Simulation summary

When monoclinic PbCuScS3 in C2/m is calculated with HSE06, the calculated direct band gap is 2.09 eV.

When WOSCl in C2 is calculated with HSE06, the calculated direct band gap is 1.75 eV.

When orthorhombic LaTiO3F in Cmc21 is calculated with HSE06, the calculated direct band gap is 5.09 eV.

When Ba4CaO5 in I4 is calculated with HSE06, the calculated direct band gap is 3.60 eV.

When orthorhombic Cs3PdClF4 in Cmcm is calculated with HSE06, the calculated direct band gap is 4.15 eV.

When Ca3Ru(CN)4 in R3m is calculated with r2SCAN+rVV10, the calculated direct band gap is 1.96 eV.

We ran HSE06 on CuPO2F2 in C2/m and found that its calculated direct band gap is 3.52 eV.

When Pb2OS in P21/m is calculated with HSE06, the calculated direct band gap is 1.60 eV.

When cubic CaZrF6 in Fm-3m is calculated with HSE06, the calculated direct band gap is 9.28 eV.

When cubic CsBeVO4 in F-43m is calculated with HSE06, the calculated direct band gap is 5.12 eV.

When cubic Cs2PoBr6 in Fm-3m is calculated with HSE06, the calculated direct band gap is 3.44 eV.

We ran HSE06 on trigonal LiRhS2 in P-3m1 and found that its calculated direct band gap is 2.20 eV.

When orthorhombic Fr2SnBi2 in Cccm is calculated with HSE06, the calculated direct band gap is 0.58 eV.

When monoclinic ZnSnGeO5 in C2/c is calculated with HSE06, the calculated direct band gap is 3.83 eV, the ρ is 5.38 g/cm³ and the energy relative to competing phases is 36 meV/atom.

When monoclinic LiSi2P3 in Cc is calculated with r2SCAN+rVV10, the calculated direct band gap is 1.07 eV.

We ran HSE06 on trigonal HgAsO3 in P-31m and found that its calculated direct band gap is 2.92 eV, its ρ is 6.85 g/cm³ and its energy relative to competing phases is -35 meV/atom.

We ran r2SCAN+rVV10 on hexagonal RbTh2PdAs3 in P-6m2 and found that its calculated direct band gap is 0.47 eV.

We ran HSE06 on orthorhombic TiOCl2 in Immm and found that its calculated direct band gap is 3.03 eV.

When rhombohedral AlSnTe in R-3m is calculated with r2SCAN+rVV10, the calculated direct band gap is 0.21 eV.

When cubic Be(CN)2 in P-43m is calculated with HSE06, the calculated direct band gap is 8.04 eV.

We ran HSE06 on monoclinic PdGe2Se4 in P2/m and found that its calculated direct band gap is 1.66 eV.

We ran HSE06 on tetragonal K3BeF5 in I4/mcm and found that its calculated direct band gap is 8.78 eV.

We ran HSE06 on tetragonal CsBrF in I4/mmm and found that its calculated direct band gap is 3.93 eV.

We ran HSE06 on tetragonal Th2O2NF in P-4m2 and found that its calculated direct band gap is 4.90 eV and its ρ is 9.78 g/cm³.